First-principles data

Compound & Space group & System & Method & Result \\
\hline
lutetium oxide & Ia3̄, #206 & Ce substitutional on Lu (CeLu), Wyckoff 8a (0, 0, 0), at the chemical potential limit that most favors the defect & r²SCAN with HSE06 band edges & formation energy (charge +1, Fermi level at VBM) -3.02 eV; formation energy (charge 0, Fermi level at VBM) 0.29 eV; formation energy (charge -1, Fermi level at VBM) 5.60 eV \\
GaCdON & Pca2₁, #29 & Co substitutional on Ga (CoGa) & HSE & ε(+/0) − Ev 0.45 eV; Ec − ε(+/0) 1.20 eV \\